DFT results

HSE gives V_O–2H complex near the interface of a-Al2O3 on a-InGa3Zn2O8 (0.7 Å into the amorphous Al2O3 from interface 1) (remark: one site in one model; includes a wider rearrangement of the stack; an unsure charge correction; a lower structure may be missing; the passivant doesn't stay bonded at the defect; a nearby site is lower; a lower state of another sort isn't counted; not checked against measurements) an energy required to remove 2 H as free atoms, with E_F at the CBM of amorphous InGa3Zn2O8 of 4.94 eV.